Simulation summary

Within HISS, N on O's site near the interface of amorphous HfO2 on amorphous InGaZn4O7 (2.7 Å into the amorphous InGaZn4O7 from interface 1) (remark: one site in one model; one charge is only metastable; the glass itself may hold the carrier; includes a wider rearrangement of the stack; an unsure charge correction; its depth differs with its charge; the same calculation in HSE06 missed its lab check) is found to have a transition level above valence band of amorphous InGaZn4O7 (+3/+2) of 3.52 eV.